Calculated properties

AsHf<sub>2</sub>Mg<sub>2</sub>Sb [Cmcm], (001)-plane biaxial strain: -1%
functional: PET-OMat-S (machine-learned potential)
volume per atom: 21.6 Å3/atom

YGaSnSi [P4/mmm], +2% biaxial strain in the (110) plane
functional: PBEsol
volume per atom: 21.0 Å3/atom